DFT results

| Formula | Symmetry | Functional | Theoretical E_gap [eV] |
|---|---|---|---|
| MgHfIr₂ | P4/mmm, no. 123 | DFT (r2SCAN) | 0.0 |